How well do first-principles methods describe Ca2NBr (R-3m)?

### Lattice constant a
| source | value | notes |
|---|---|---|
| DFT-r2SCAN | 3.71 Å | calculated |
| DFT-PBEsol | 3.664 Å | calculated |
| expt. | 3.717 Å | - |

### Lattice constant c
| source | value | notes |
|---|---|---|
| DFT-r2SCAN | 20.6 Å | calculated |
| DFT-PBEsol | 20.43 Å | calculated |
| expt. | 21.558 Å | - |